DFT results

cubic Sc3MgN(2 1 0) (Pm-3m, No. 221) / DFT (r2SCAN) / work function: 3.01 eV
C54 titanium digermanide(1 0 0) (Fddd, No. 70) / DFT (r2SCAN) / work function: 4.61 eV
tetragonal LaIr2Si2(1 0 3) (I4/mmm, No. 139) / DFT (PBEsol) / work function: 3.94 eV
Au6Hg5 (P63/mcm), (11-21) surface / DFT (r2SCAN) / work function: 4.48 eV
monoclinic Hf4Co2In3Ga2(1 0 -1) (P2/m, No. 10) / DFT (r2SCAN) / work function: 4.69 eV
monoclinic Ca3AuSn3(1 0 -1) (C2/m, No. 12) / DFT (r2SCAN) / work function: 3.23 eV
Sm2Ir2Cd (Immm), (011) surface / DFT (r2SCAN) / work function: 3.66 eV
orthorhombic TaNbW(0 1 0) (Fmm2, No. 42) / DFT (PBEsol) / work function: 4.80 eV
Co2Ga2Ge (P-3m1), (11-20) surface, no spin / r2SCAN+rVV10 / work function: 4.88 eV
triclinic NiV9O15(0 2 1) (P-1, No. 2) / DFT (r2SCAN) / work function: 3.90 eV
LaNi2Rh3 (P6/mmm), (11-22) surface, no spin / DFT (r2SCAN) / work function: 4.01 eV
rhombohedral Ti3Ir3Al2(11-20) (R3m, No. 160) / DFT (PBEsol) / work function: 4.51 eV
hexagonal DyRhBi(30-32) (P-62m, No. 189) / DFT (r2SCAN) / work function: 3.71 eV
monoclinic BiSc6Se3(3 0 -1) (P2_1/m, No. 11) / DFT (r2SCAN) / work function: 3.26 eV
tetragonal ScPtCu2(1 1 1) (I4/mmm, No. 139) / DFT (r2SCAN) / work function: 4.03 eV
hexagonal TiS (titanium monosulfide) (P6_3/mmc, No. 194), (21-30) slab / DFT (r2SCAN) / work function: 3.83 eV
Ti2BeB3 (Pmm2), (110) surface / DFT (r2SCAN) / work function: 4.31 eV
orthorhombic Y3BiTe2(1 0 5) (Immm, No. 71) / DFT (r2SCAN) / work function: 2.85 eV
hexagonal Sc2AsSe(10-12) (P6_3/mmc, No. 194) / DFT (PBEsol) / work function: 2.92 eV
CaSc2Au3 (P4/mmm), (110) surface / DFT (r2SCAN) / work function: 3.37 eV
LuNiSi2 (Cmcm), (110) surface, no spin / DFT (r2SCAN) / work function: 3.52 eV
orthorhombic BaVN2(0 1 0) (Cmce, No. 64) / r2SCAN+rVV10 / work function: 2.16 eV
Zr4NbN4 (I4/m), (001) surface / DFT (r2SCAN) / work function: 2.87 eV
TaPt2Be (P4/mmm), (103) surface / DFT (r2SCAN) / work function: 4.82 eV